First-principles data

Task: estimate the r²SCAN with spin–orbit coupling result for n-type conduction in Au2O3 [#43] (remark: The undoped crystal's own electrons and holes change the coefficient by 10 μV/K or more up to 10¹⁸ per cm³ at 900 K, and the second set's often at heavier doping and lower temperature too. Those values hang on the gap, and on giving electrons and holes the same relaxation time. r2SCAN usually makes a gap too narrow. HSE06 gives these bands a gap of 2.47 eV).
Answer: peak τ-scaled power factor σS²/τ at room temperature 11 ×10¹⁰ W/(m K² s), peak τ-scaled power factor σS²/τ at 600 K 29 ×10¹⁰ W/(m K² s) and peak τ-scaled power factor σS²/τ at 900 K 39 ×10¹⁰ W/(m K² s)